formula, system, method, remark, ε∞ (E ⊥ c), ion-clamped dielectric constant parallel to c
wurtzite-structure AlN containing 4.17 at.% strontium and 4.17 at.% germanium relative to total cations, "stress-free, one quasi-random Al44Sr2Ge2N48 cell", r2SCAN+rVV10, this method missed its lab check, 4.37, 4.53
wurtzite GaN with Li on 4.17% of the cation sites and Hf on 8.33% of the cation sites, "stress-free, one quasi-random Ga42Hf4Li2N48 cell", DFT-LDA, the same calculation in r2SCAN+rVV10 missed its lab check, 5.87, 6.07
wurtzite Al0.83Sc0.17N with Y on 8.33% of the cation sites, "stress-free, one quasi-random Al36Sc8Y4N48 cell", DFT-LDA, the same calculation in r2SCAN+rVV10 missed its lab check, 5.22, 5.45
wurtzite GaN with Y on 16.7% of the cation sites, "(0001) film at 0% biaxial strain, one quasi-random Ga40Y8N48 cell", GGA-PBEsol, the same calculation in r2SCAN+rVV10 missed its lab check, 6.27, 6.40
wurtzite AlN with In on 8.33% of the cation sites, "stress-free, one quasi-random Al44In4N48 cell", GGA-PBEsol, the same calculation in r2SCAN+rVV10 missed its lab check, 4.76, 4.99
wurtzite-structure GaN containing 4.17 at.% calcium and 4.17 at.% titanium relative to total cations, "stress-free, one quasi-random Ga44Ca2Ti2N48 cell", r2SCAN+rVV10, this method missed its lab check, 5.56, 5.74
antimony-doped wurtzite AlN (16.7% of cation sites), "stress-free, one quasi-random Al40Sb8N48 cell", HSE06 hybrid DFT, the same calculation in r2SCAN+rVV10 missed its lab check, 5.76, 6.43
wurtzite GaN with Li on 8.33% of the cation sites and Ta on 8.33% of the cation sites, "stress-free, one quasi-random Ga40Li4Ta4N48 cell", DFT-LDA, the same calculation in r2SCAN+rVV10 missed its lab check, 6.19, 6.59
wurtzite AlN with Ca on 16.7% of the cation sites and Hf on 16.7% of the cation sites, "(0001) film at +1% biaxial strain, one quasi-random Al32Ca8Hf8N48 cell", DFT-LDA, the same calculation in r2SCAN+rVV10 missed its lab check, 5.38, 5.61
Hf-substituted wurtzite Al0.75Sc0.25N (cation-site fraction 6.25%) with compensating cation vacancies (cation-site fraction 2.08%), "(0001) film at +2% biaxial strain, one quasi-random Al32Sc12Hf3N48 cell", GGA-PBEsol, the same calculation in r2SCAN+rVV10 missed its lab check, 5.47, 5.94
wurtzite-structure AlN containing 8.33 at.% calcium and 8.33 at.% titanium relative to total cations, "(0001) film at +3% biaxial strain, one quasi-random Al40Ca4Ti4N48 cell", r2SCAN+rVV10, this method missed its lab check, 4.80, 5.07
lanthanum-doped wurtzite Al0.67Sc0.33N (2.08% of cation sites), "stress-free, one quasi-random Al31Sc16LaN48 cell", r2SCAN+rVV10, this method missed its lab check, 5.11, 5.30
wurtzite ZnO with Li on 25% of the cation sites and In on 25% of the cation sites, "stress-free, one quasi-random Zn24Li12In12O48 cell", r2SCAN+rVV10, this method missed its lab check, 4.28, 4.39
Zn0.67Mg0.33O in the wurtzite structure with 2.08% of its O atoms removed without charge compensation, "stress-free, one quasi-random Zn32Mg16O47 cell", HSE06 hybrid DFT, the same calculation in r2SCAN+rVV10 missed its lab check, 3.47, 3.52
wurtzite-structure AlN containing 4.17 at.% beryllium and 4.17 at.% tin relative to total cations, "stress-free, one quasi-random Al44Be2Sn2N48 cell", r2SCAN+rVV10, this method missed its lab check, 4.32, 4.52
indium-doped wurtzite GaN (33.3% of cation sites), "(0001) film at -3% biaxial strain, one quasi-random Ga32In16N48 cell", DFT-LDA, the same calculation in r2SCAN+rVV10 missed its lab check, 6.31, 6.77